Computed values

| Compound | Symmetry | Method | CBM effective mass [m_e] |
|---|---|---|---|
| hexagonal BaSn3O4 (barium tin oxide) | P-62c | WC | 0.44 |